CaCdZn₂S₄ in No. 38, +0.75% [100] uniaxial strain by PBEsol (remark: without LO-TO splitting) -> highest zone-center phonon 320 cm-1
CdHgTe₂ in No. 115, 2:2 superlattice by PBEsol -> volume 34.4 Å³/atom
Ga₃PSb₂ in No. 156 by PBEsol (remark: metallic, and in good metals electrons carry most of the heat; the lattice part leaves out scattering by electrons, so may be too high) -> lowest optical phonon at the zone centre (negative if imaginary) 40.23 cm⁻¹, mean lattice thermal conductivity at 300 K 16.16 W/(m K), lattice thermal conductivity across the c axis at 300 K 16.78 W/(m K), lattice thermal conductivity along the c axis at 300 K 14.91 W/(m K), mean lattice thermal conductivity at 300 K with a single isotope of each element 16.45 W/(m K)
Eu₂Rh₄AsP₃ in No. 38 by HSEsol (remark: doubtful) -> density of states within about 0.2 eV of the Fermi level 0.369 states/eV per atom
SiGe in No. 187 by r2SCANh -> theoretical band gap 0.79 eV [experiment: Si0.5Ge0.5 (alloy, amorphous): optical gap = 1.45 eV (film, hydrogenated a-Si,Ge:H, about 50 at.% Ge, glow discharge, Tauc plot)]
In₂S₂BrI in No. 8 by rVV10 -> shear modulus (Hill average) 8.76 GPa, Young's modulus (Hill average) 23.13 GPa, Poisson's ratio (Hill average) 0.320
In₂GaAl₃As₆ in No. 21 by PET-MAD-S 1.6 (machine-learned potential) -> mean lattice thermal conductivity at 300 K 19.98 W/(m K), mean lattice thermal conductivity at 300 K with a single isotope of each element 20.07 W/(m K)
NbMoSi₂ in No. 44, using the NbMoAs₂ cell parameters by AM05 -> density of states within about 0.2 eV of the Fermi level 0.636 states/eV per atom, mean Fermi velocity 3.083 10⁵ m/s
Rb2Ag2SeTe in P-6m2, -3% biaxial strain in the (10-10) plane by PBEsol -> lowest optical phonon at the zone centre (negative if imaginary) 40.39 cm⁻¹
strontium orthostannate in No. 11, at a pressure of 4 GPa by AM05 -> volume 16.5 Å³/atom
Zr₃CoPtNiAl₃ in No. 174 by HSEsol+SOC -> theoretical band gap 0.00 eV
BaRh₂Sb₂ in No. 139 by rVV10 -> formation energy -0.62 eV/atom
LaCaSi₄ in No. 119 by r2SCAN+SOC -> density of states within about 0.2 eV of the Fermi level 0.299 states/eV per atom
In₂Al₂PAs₃ in No. 156 by PBEsol (remark: without LO-TO splitting) -> highest zone-center phonon 419 cm-1
Ga₂AlP₂Sb in No. 119 by HSEsol -> theoretical band gap 1.22 eV
In₂Ga₅AlN₈ in No. 156 by LDA (remark: doubtful: it includes the strain energy of another functional's geometry) -> formation energy -0.85 eV/atom